First-principles data

Si, Si$_\text{i}$–Ge$_\text{Si}$ complex, charge -1, spin 1/2, about Cs symmetry, nucleus: Si with 4 Si at 2.35 to 2.47 Å and 1 Ge at 2.53 Å, 2.53 Å from the atom with the most spin, mean of 2 alike / r²SCAN on HSE06 geometries (remark: probably depends on the cell's size; sensitive to the k-mesh; the isotropic part lacks core polarization) / isotropic ²⁹Si hyperfine coupling a 20.6 MHz / axial ²⁹Si hyperfine coupling b (A∥ = a + 2b) 0.87 MHz